Computed values

Within r2SCAN+rVV10, NbZrAg₃S₅ (space group P4mm, no. 99) is found to have a density ρ of 5.97 g/cm^3, an E_compound − E_competing phases of 245 meV/atom, a cohesive energy of 4.47 eV/atom and a density of states at the Fermi level of 0.13 per eV per atom. Within r2SCAN meta-GGA, Cr₅Ge (space group P3̄m1, no. 164) is found to have a density ρ of 6.76 g/cm^3, an E_compound − E_competing phases of 25 meV/atom, a cohesive energy of 3.53 eV/atom and a density of states at the Fermi level of 0.27 per eV per atom. Au₃YP₂ (space group Cm, no. 8) was studied in r2SCAN+rVV10, where its density ρ equals 9.62 g/cm^3, its E_compound − E_competing phases equals 73 meV/atom, its cohesive energy equals 4.41 eV/atom and its density of states at the Fermi level equals 0.20 per eV per atom. Within r2SCAN+rVV10, AgCu2AsO4 (space group I4/mcm) is found to have a density ρ of 5.45 g/cm^3, an E_compound − E_competing phases of 158 meV/atom and a cohesive energy of 3.99 eV/atom. CrGaGeS₅ (space group P1̄, no. 2) was studied in r2SCAN+rVV10, where its density ρ equals 3.56 g/cm^3, its E_compound − E_competing phases equals 30 meV/atom and its cohesive energy equals 3.99 eV/atom. Ga₃Cu₈Ti₅ (space group P4/mmm, no. 123) was studied in r2SCAN meta-GGA, where its density ρ equals 7.26 g/cm^3, its E_compound − E_competing phases equals 55 meV/atom, its cohesive energy equals 4.15 eV/atom and its density of states at the Fermi level equals 0.50 per eV per atom. Al₂ZnSi₂ (space group P2/c, no. 13) was studied in r2SCAN meta-GGA, where its density ρ equals 3.34 g/cm^3, its E_compound − E_competing phases equals 45 meV/atom, its cohesive energy equals 3.55 eV/atom and its density of states at the Fermi level equals 0.21 per eV per atom. Within r2SCAN meta-GGA, Sr3WTe5 (space group I-4) is found to have a density ρ of 5.25 g/cm^3, an E_compound − E_competing phases of 257 meV/atom and a cohesive energy of 3.89 eV/atom. TiY₂O₅ (space group C2/m, no. 12) (no spin) was studied in r2SCAN meta-GGA, where its density ρ equals 4.87 g/cm^3 and its cohesive energy equals 7.12 eV/atom. Within r2SCAN meta-GGA, InY₄N₅ (space group C2/m, no. 12) is found to have a density ρ of 6.29 g/cm^3, an E_compound − E_competing phases of 44 meV/atom and a cohesive energy of 5.83 eV/atom. Within r2SCAN+U, W₂Ac₂O₇ (space group I4₁/a, no. 88) is found to have a density ρ of 9.73 g/cm^3 and an E_compound − E_competing phases of 139 meV/atom. Ga₂Ge₇ (space group R3̄m, no. 166) was studied in GGA-PBEsol, where its density ρ equals 5.31 g/cm^3 and its density of states at the Fermi level equals 0.06 per eV per atom. Within r2SCAN meta-GGA, Ru₃VSi₂ (space group P4/nmm, no. 129) is found to have a density ρ of 8.96 g/cm^3, an E_compound − E_competing phases of 11 meV/atom, a cohesive energy of 6.12 eV/atom and a density of states at the Fermi level of 0.28 per eV per atom. Ba₇Ir₂O₁₄ (space group C2, no. 5) was studied in r2SCAN meta-GGA, where its density ρ equals 6.79 g/cm^3 and its cohesive energy equals 5.18 eV/atom. Pd2Hg3 (space group I4/mmm) was studied in r2SCAN+rVV10, where its density ρ equals 14.80 g/cm^3, its cohesive energy equals 2.40 eV/atom and its density of states at the Fermi level equals 0.317 per eV per atom. Within r2SCAN+rVV10, YTe₂ (space group P4/nmm, no. 129) is found to have a density ρ of 6.59 g/cm^3, a cohesive energy of 4.49 eV/atom and a density of states at the Fermi level of 0.163 per eV per atom. Within r2SCAN+rVV10, AlSc₂BiTe₅ (space group P3m1, no. 156) is found to have a density ρ of 5.65 g/cm^3, an E_compound − E_competing phases of 39 meV/atom, a cohesive energy of 3.97 eV/atom and a density of states at the Fermi level of 0.08 per eV per atom. CoIr2Be (space group P4/mmm) was studied in r2SCAN meta-GGA, where its density ρ equals 15.90 g/cm^3, its cohesive energy equals 5.92 eV/atom and its density of states at the Fermi level equals 0.613 per eV per atom. SnHgCs₂O₄ (space group I4̄, no. 82) was studied in r2SCAN+rVV10, where its density ρ equals 6.48 g/cm^3, its E_compound − E_competing phases equals 83 meV/atom and its cohesive energy equals 3.55 eV/atom. Within r2SCAN meta-GGA, Ti₂AlN₃ (space group Cmcm, no. 63) is found to have a density ρ of 4.74 g/cm^3, an E_compound − E_competing phases of 166 meV/atom, a cohesive energy of 6.23 eV/atom and a density of states at the Fermi level of 0.23 per eV per atom. Within r2SCAN meta-GGA, Bi₂CaSiO₆ (space group Cmc2₁, no. 36) is found to have a density ρ of 6.71 g/cm^3, an E_compound − E_competing phases of 14 meV/atom and a cohesive energy of 5.11 eV/atom. Os₂Tc₂Ti₃Sb₂ (space group R3̄m, no. 166) was studied in r2SCAN meta-GGA, where its density ρ equals 10.45 g/cm^3, its cohesive energy equals 5.71 eV/atom and its density of states at the Fermi level equals 0.529 per eV per atom. Zr6Si (space group I4/mmm) was studied in r2SCAN meta-GGA, where its density ρ equals 5.94 g/cm^3, its E_compound − E_competing phases equals 225 meV/atom, its cohesive energy equals 5.67 eV/atom and its density of states at the Fermi level equals 0.79 per eV per atom. Within r2SCAN meta-GGA, NbRu6Ga5 (space group Cmmm) is found to have a density ρ of 10.48 g/cm^3, an E_compound − E_competing phases of -21 meV/atom, a cohesive energy of 5.30 eV/atom and a density of states at the Fermi level of 0.66 per eV per atom. FeMnMgS₃ (space group P4/nmm, no. 129) was studied in r2SCAN+rVV10, where its density ρ equals 3.65 g/cm^3, its E_compound − E_competing phases equals 35 meV/atom, its cohesive energy equals 4.31 eV/atom and its density of states at the Fermi level equals 0.13 per eV per atom. Within r2SCAN+rVV10, AgMo(PO4)F2 (space group Cmcm) is found to have a density ρ of 4.30 g/cm^3, an E_compound − E_competing phases of 114 meV/atom and a cohesive energy of 4.92 eV/atom. Within r2SCAN meta-GGA, AlZr₆Ge (space group P1̄, no. 2) (no spin) is found to have a density ρ of 6.34 g/cm^3, a cohesive energy of 5.62 eV/atom and a density of states at the Fermi level of 0.912 per eV per atom. Within r2SCAN meta-GGA, ScPt₂CuO₆ (space group Cmmm, no. 65) is found to have a density ρ of 8.76 g/cm^3, an E_compound − E_competing phases of 117 meV/atom, a cohesive energy of 5.01 eV/atom and a density of states at the Fermi level of 0.23 per eV per atom. CuSrAsF₇ (space group Pc, no. 7) was studied in r2SCAN meta-GGA, where its density ρ equals 4.28 g/cm^3, its E_compound − E_competing phases equals 25 meV/atom and its cohesive energy equals 4.19 eV/atom. Sc₃LuO₆ (space group P1, no. 1) was studied in r2SCAN meta-GGA, where its density ρ equals 5.44 g/cm^3, its E_compound − E_competing phases equals 10 meV/atom and its cohesive energy equals 7.19 eV/atom. IrCd₃O₆ (space group R3̄c, no. 167) was studied in r2SCAN meta-GGA, where its density ρ equals 7.33 g/cm^3, its E_compound − E_competing phases equals 90 meV/atom and its cohesive energy equals 3.73 eV/atom. MoV₂O₇ (space group Fmmm, no. 69) was studied in r2SCAN+U+rVV10, where its density ρ equals 4.21 g/cm^3 and its E_compound − E_competing phases equals 45 meV/atom.